DFT results

Compound & Symmetry & Functional & Result \\
\hline
Sb2 Si1 Te4 & R-3m & HSE06 with spin-orbit coupling & signed inversion gap at the HSE06 level (positive if normal, negative if inverted) -0.20 eV; HSE06 band gap including spin–orbit coupling 0.00 eV; topological energy gap from the HSE06 hybrid functional 0.00 eV \\
WCo3 & P-6m2 & r2SCAN+DMFT at 600 K with a fixed double counting & DMFT luminous transmittance of a 10 nm thick metallic film 15 %; band gap in the paramagnetic state (DMFT optics) 0.0 eV; DMFT optical spectral weight below 0.5 eV relative to band theory 86 %; α(5000 nm) from DMFT 37.0 per μm; DMFT-calculated reflectivity R at λ = 5000 nm 88 %; solar absorptance α$_s$ of a planar surface (DMFT) 29.1 % \\